Calculated properties

compound; case; functional; remark; ΔEVB at K (two highest valence bands) [meV]; change in average atomic-site electrostatic potential from the bottom layer to the top layer [mV]
WSSe/WSSe bilayer (AbA BcB, bottom layer S-W-Se, top layer Se-W-S, both read upward); under a vertical pressure of 1 GPa, sites lettered from the bottom, anions in capitals; rev-vdW-DF2 with spin-orbit coupling; not checked against measurements; 69; -48.0